{"formula": "AlGaMgS₄", "sg": "R3m, No. 160", "case": "2D sheet, 2 layers", "xc": "SevenNet-l3i5+D3(BJ) (machine-learned potential)", "cleavage energy [J/m²]": 0.59}
{"formula": "MgPbSeTe", "sg": "R3m, No. 160", "case": "neutral V_Se center, 28-atom cell, from the pure elements", "xc": "PBEsol", "formation energy [eV]": 2.67}